First-principles data

Q: What does PW6B95-D3(BJ)//ωB97X-D3(BJ) give for the gas-phase formation of AlF3 and CH4 from Al(CH3)F2 and HF by protonolysis (remark: the same calculation in ωB97M-V missed its lab check on activation energies)?
A: The ΔH‡ (298 K, singlet path, vs. separated reactants) is -22.2 kJ mol⁻¹.

Task: estimate the ωB97X-D3(BJ) result for the gas-phase abstraction reaction of Al(CH3)3 with NH2 to give Al(CH2)(CH3)2 and NH3.
Answer: molar activation entropy from infinitely separated reactants along the doublet reaction path at 1 bar and 298 K -156.3 J/(mol K) and zero-point energy correction to the activation enthalpy from separated reactants (doublet pathway) 4.1 kJ mol⁻¹